Computed values

* bare ruthenium(0001), reaction Ru(EtCp)2 → C14H17Ru* + H* (by C-H scission; Ru(EtCp)2 = bis(ethylcyclopentadienyl)ruthenium) at a full inhibitor layer of acetone (bound by acetone → C3H5O* + ½ H2; 4.4 per nm²), less one molecule per cell,, 1.57 nm² cell: r²SCAN+rVV10 (remark: an unconfirmed saddle; the inhibitors move aside, over an unknown barrier) net Bader charge of the reacting Ru atom at the TS 0.10 e, net Bader charge of the reacting C atom at the TS -0.26 e, net Bader charge of the reacting H atom at the TS -0.01 e